Computed values

GW (G₀W₀@LDA) predicts that Pb2KPCl2 (space group P-6m2, no. 187) has a theoretical energy band gap of 0.84 eV.
GFN1-xTB (tight binding) predicts that SnSi3C2Ge2 (space group Cmm2) has a DOS within ~0.2 eV of EF of 0.264 states/eV per atom, a VRH shear modulus G of 47.43 GPa, a Young's modulus (Voigt–Reuss–Hill average) of 125.9 GPa, a Poisson's ratio from the Hill-averaged bulk and shear moduli of 0.327, a longitudinal acoustic velocity (polycrystalline average) of 6.235 km/s and a speed of sound (shear waves, polycrystal) of 3.163 km/s.
DFT (PBE) predicts that NaCl-type SrTe has a volume per atom of 38.2 Å³ per atom.
DFT (r2SCAN) predicts that GaCdCuO3 (space group P3m1, no. 156) has a volume per atom of 11.1 Å³ per atom.